Simulation summary

With BLYP, we obtain for PdNi4Cu4In3 [P3m1] (at 3 GPa) a DOS within ~0.4 eV of E$_{F}$ of 0.502 states/eV per atom.

Calculations on CdPbSeTe [P4/nmm] with r2SCAN yield a hole conductivity effective mass (directional harmonic mean) of 0.241 m_0.

Calculations on Ca$_{2}$ScCu$_{4}$Ge$_{3}$ [P-4m2] with PBEsol (remark: without LO-TO splitting) yield a highest phonon wavenumber at q = 0 (without LO–TO splitting) of 254 cm⁻¹.

Calculations on Pt$_{4}$Cu$_{3}$Al [I4/mmm] with r2SCAN yield a DOS within ~0.2 eV of E$_{F}$ of 0.375 states/eV per atom.